First-principles data

crystal; space group; case; lab value; theory; remark; theoretical band-gap energy [eV]
Ru3Co2Al5; P4/mmm; -; -; optB88-vdW; -; 0.00
NiAlO3; R-3; -; -; DFT (PBEsol); -; 0.00
SrSe3; Pc; -; -; r2SCAN meta-GGA; -; 0.82
Ag2Sc2S3Se; C2; -2% biaxial strain in the (001) plane; -; DFT-LDA; -; 1.59
HoCo3B2; P6/mmm; uniaxial [11-20] strain of +1.5%; -; OFR2; -; 0.00
wurtzite CdS; P63mc; -0.5% uniaxial strain along [1-100]; unstrained CdS (P63mc): band gap 2.5 eV (298 K); mBJ; -; 2.67
ZnNbPt2; P4/mmm; with the lattice vectors of MgNbPt2; -; r2SCAN meta-GGA; -; 0.00
ordered Ba0.5Ca0.5Si2; I-4m2; -; -; HSE06 hybrid DFT; -; 0.00
MgY2O4; Cmcm; -; -; RS-DDH; -; 5.77
Ni2PbO4; Fd-3m; -; -; HSE06 hybrid DFT; doubtful; 0.82
ZnSc2SSe3; P1; -; -; DFT (PBEsol); -; 1.81
silver(I) phosphate (Ag3PO4); P-3m1; uniaxial [11-20] strain of +0.5%; -; r2SCAN+D4; -; 0.42